DFT results

According to r²SCAN+U, Li5Cr3O8 [F222] has a magnetic moment of 0.4 Bohr magnetons per atom.
According to r²SCAN+U+rVV10, triclinic LiCd13Ti6Cl38 [P1] (remark: the magnetic order is undecided) has a magnetic moment of 0.1 Bohr magnetons per atom.
At the r2SCAN level, Gd2MnFeC4 [Pmm2] (remark: the magnetic order is undecided) shows a magnetic moment of 1.3 Bohr magnetons per atom.
According to r2SCAN, tetragonal GaBP2O8 [I-4] has a magnetic moment of 0.0 Bohr magnetons per atom.
According to r2SCAN, NaSnSb [R-3m] has a magnetic moment of 0.0 Bohr magnetons per atom.
At the r²SCANh level, YMoO4 [P-1] shows a magnetic moment of 0.0 Bohr magnetons per atom.
At the r2SCAN level, tetragonal KMgVO4 [I-4] shows a magnetic moment of 0.0 Bohr magnetons per atom.
At the r2SCAN level, hexagonal ScMgGa [P-62m] shows a magnetic moment of 0.2 Bohr magnetons per atom.
At the PBE level, face-centered cubic Co shows a magnetic moment of 1.6 Bohr magnetons per atom. Experiment gives it a saturation moment per atom of 1.7 μB (close-packed cubic).
At the PBE level, rhombohedral Cs4CdBiP [R3m] shows a magnetic moment of 0.0 Bohr magnetons per atom.
According to r2SCAN, tetragonal MgBeSe2 [I-42d] has a magnetic moment of 0.0 Bohr magnetons per atom.
According to r²SCAN+rVV10, cubic NbI2 [F-43m] has a magnetic moment of 0.0 Bohr magnetons per atom.
At the r2SCAN level, WMoNi8 [P4/m] shows a magnetic moment of 0.0 Bohr magnetons per atom.
According to r²SCAN+rVV10, triclinic PtI3Cl [P-1] has a magnetic moment of 0.0 Bohr magnetons per atom.
At the r2SCAN level, monoclinic Rb2TiSiO5 [Cm] shows a magnetic moment of 0.0 Bohr magnetons per atom.
At the r²SCAN+U level, CoAsO4 [P3121] shows a magnetic moment of 0.0 Bohr magnetons per atom.
According to r²SCAN+U, orthorhombic RbFeCl4 [Cmcm] has a magnetic moment of 0.0 Bohr magnetons per atom.
According to PBE, CaPt8Be4 [I4/mmm] has a magnetic moment of 0.0 Bohr magnetons per atom.
According to r²SCAN+rVV10, monoclinic SrBiO2Cl [C2/m] has a magnetic moment of 0.0 Bohr magnetons per atom.
According to PBE, rhombohedral GeS [R3m] has a magnetic moment of 0.0 Bohr magnetons per atom.
At the r2SCAN level, tetragonal K2BaTa2O7 [I4mm] shows a magnetic moment of 0.0 Bohr magnetons per atom.
At the r²SCAN+rVV10 level, CuF2 [Pna21] shows a magnetic moment of 0.0 Bohr magnetons per atom.
According to r2SCAN, Co3MnFeSe4 [P-42m] has a magnetic moment of 0.7 Bohr magnetons per atom.
At the r2SCAN level, ScCoNi4 [F-43m] shows a magnetic moment of 0.6 Bohr magnetons per atom.